{"formula": "AbC BcA-stacked parallel MgCl2-on-ZrS2 heterobilayer", "case": "atomic planes listed from the bottom, A/B/C for anions, layers strained to share one in-plane unit cell", "xc": "optB86b-vdW", "remark": "not checked against measurements", "valence band edge E_v relative to the vacuum above the top surface [eV]": -6.472, "conduction band minimum relative to the top vacuum level [eV]": -5.400}
{"formula": "an SnS-type monolayer of SiTe", "case": "relaxed from a polar start", "xc": "DFT (PBEsol)", "remark": "not checked against measurements; another form is lower than the polar one", "valence band edge E_v relative to the vacuum above the top surface [eV]": -3.579, "conduction band minimum relative to the top vacuum level [eV]": -3.395}
{"formula": "bilayer of GaSe-type Ga2SSe (S-Ga-Ga-Se from the bottom) on GaS in AbbA CbbC stacking", "case": "atomic planes listed from the bottom, A/B/C for anions, layers strained to share one in-plane unit cell", "xc": "optB86b-vdW", "remark": "not checked against measurements", "valence band edge E_v relative to the vacuum above the top surface [eV]": -5.800, "conduction band minimum relative to the top vacuum level [eV]": -3.892}
{"formula": "parallel bilayer of Sb2Te3 in AbCaB CaBcA stacking", "case": "stacking listed bottom to top, anions in uppercase", "xc": "optB86b-vdW", "remark": "not checked against measurements", "valence band edge E_v relative to the vacuum above the top surface [eV]": -4.852, "conduction band minimum relative to the top vacuum level [eV]": -4.429}
{"formula": "bilayer In2S3 in the α-In2Se3 structure with oppositely polarized layers (octahedral sides inward, AbBcA BaCcB stacking)", "case": "biaxially strained by +2%, stacking written from the bottom layer up, anion sites capitalized", "xc": "rev-vdW-DF2 with spin-orbit coupling", "remark": "not checked against measurements", "VBM relative to the vacuum level above (at 0.44 of the way from Γ to K) [eV]": -5.596, "proportion of the valence-band-edge state localised in layer 1 from the bottom [%]": 50, "proportion of the valence-band-edge state localised in layer 2 from the bottom [%]": 50, "Γ-point CB edge position vs. top vacuum level [eV]": -4.945, "share of the CBM partial charge density in layer 1 from the bottom [%]": 51, "share of the CBM partial charge density in layer 2 from the bottom [%]": 49}
{"formula": "HfSSe/GaSe van der Waals bilayer in AbbA BaC stacking, upper HfSSe layer with S facing GaSe, Se facing vacuum and Hf in between", "case": "atomic planes listed from the bottom, A/B/C for anions, layers strained to share one in-plane unit cell", "xc": "rev-vdW-DF2 with spin-orbit coupling", "remark": "not checked against measurements", "VBM at Γ relative to the vacuum level above [eV]": -5.911, "proportion of the valence-band-edge state localised in layer 1 from the bottom [%]": 2, "proportion of the valence-band-edge state localised in layer 2 from the bottom [%]": 98, "vacuum-aligned CBM at M (top-side vacuum reference) [eV]": -5.187, "share of the CBM partial charge density in layer 1 from the bottom [%]": 1, "share of the CBM partial charge density in layer 2 from the bottom [%]": 99}
{"formula": "AbC AcB-stacked SnSSe on SnSe2, with SnSSe ordered S-Sn-Se from the bottom", "case": "atomic planes listed from the bottom, A/B/C for anions, layers strained to share one in-plane unit cell", "xc": "rev-vdW-DF2", "remark": "not checked against measurements", "valence band edge E_v relative to the vacuum above the top surface [eV]": -5.822, "conduction band minimum relative to the top vacuum level [eV]": -5.401}
{"formula": "bilayer of GaSe-type GaInS2 (S-In-Ga-S from the bottom) on PtSe2 in AbC BccB stacking", "case": "atomic planes listed from the bottom, A/B/C for anions, layers strained to share one in-plane unit cell", "xc": "r2SCAN+rVV10", "remark": "not checked against measurements", "VBM relative to the vacuum level above (at 0.24 of the way from Γ to K) [eV]": -5.522, "proportion of the valence-band-edge state localised in layer 1 from the bottom [%]": 82, "proportion of the valence-band-edge state localised in layer 2 from the bottom [%]": 18, "energy of the conduction band bottom at 0.48 of the Γ-to-M distance, measured from the vacuum level above [eV]": -3.951, "share of the CBM partial charge density in layer 1 from the bottom [%]": 95, "share of the CBM partial charge density in layer 2 from the bottom [%]": 5}
{"formula": "vdW heterojunction of 1L MgCl2 on 1L HfS2 with antiparallel AbC-BaC stacking order", "case": "atomic planes listed from the bottom, A/B/C for anions, layers strained to share one in-plane unit cell", "xc": "optB86b-vdW", "remark": "not checked against measurements", "valence band edge E_v relative to the vacuum above the top surface [eV]": -6.411, "conduction band minimum relative to the top vacuum level [eV]": -5.220}
{"formula": "van der Waals bilayer of MoSSe in AbA BcB registry with the S sides of its two S-Mo-Se layers facing each other", "case": "biaxially strained by +2%, stacking written from the bottom layer up, anion sites capitalized", "xc": "optB86b-vdW", "remark": "not checked against measurements", "valence band edge E_v relative to the vacuum above the top surface [eV]": -4.766, "conduction band minimum relative to the top vacuum level [eV]": -4.172}
{"formula": "antiparallel bilayer of H-WTe2 on PtS2 in AbC BaB stacking", "case": "atomic planes listed from the bottom, A/B/C for anions, layers strained to share one in-plane unit cell", "xc": "rev-vdW-DF2", "remark": "not checked against measurements", "valence band edge E_v relative to the vacuum above the top surface [eV]": -4.920, "conduction band minimum relative to the top vacuum level [eV]": -4.494}
{"formula": "single ZrS2 sheet placed on a single polar sheet of CuGaP2Se6", "case": "commensurate √3×√3/1×1 stack, 30° relative rotation, matching strain applied to the polar layer, its dipole moment directed towards ZrS2, which faces its copper side", "xc": "rev-vdW-DF2", "remark": "not checked against measurements", "valence band edge E_v relative to the vacuum above the top surface [eV]": -5.747, "conduction band minimum relative to the top vacuum level [eV]": -5.494}
{"formula": "a bilayer of ZrSSe (Se-Zr-S from the bottom) on ZrS2 in AbC BcA stacking", "case": "sites lettered from the bottom, anions in capitals, strained to a common lattice", "xc": "DFT-LDA", "remark": "not checked against measurements", "valence band edge E_v relative to the vacuum above the top surface [eV]": -5.822, "conduction band minimum relative to the top vacuum level [eV]": -5.547}
{"formula": "bilayer of GaSe-type GaInS2 (S-In-Ga-S from the bottom) on GaSe-type GaInS2 (S-Ga-In-S from the bottom) in AbbA CbbC stacking", "case": "stacking listed bottom to top, anions in uppercase", "xc": "rev-vdW-DF2", "remark": "not checked against measurements", "valence band edge E_v relative to the vacuum above the top surface [eV]": -6.072, "conduction band minimum relative to the top vacuum level [eV]": -4.678}
{"formula": "a parallel bilayer of MgCl2 on PtS2 in AbC AbC stacking", "case": "sites lettered from the bottom, anions in capitals, strained to a common lattice", "xc": "rev-vdW-DF2 with spin-orbit coupling", "remark": "not checked against measurements", "VBM relative to the vacuum level above (at 0.33 of the way from Γ to K) [eV]": -6.235, "proportion of the valence-band-edge state localised in layer 1 from the bottom [%]": 96, "proportion of the valence-band-edge state localised in layer 2 from the bottom [%]": 4, "energy of the conduction band bottom at 0.46 of the Γ-to-M distance, measured from the vacuum level above [eV]": -4.590, "share of the CBM partial charge density in layer 1 from the bottom [%]": 99, "share of the CBM partial charge density in layer 2 from the bottom [%]": 1}
{"formula": "ZrSSe(S-Zr-Se)/PtSe2 in AbC BcA stacking, ZrSSe on top and its atoms listed from the bottom", "case": "atomic planes listed from the bottom, A/B/C for anions, layers strained to share one in-plane unit cell", "xc": "rev-vdW-DF2", "remark": "not checked against measurements", "valence band edge E_v relative to the vacuum above the top surface [eV]": -5.957, "conduction band minimum relative to the top vacuum level [eV]": -5.383}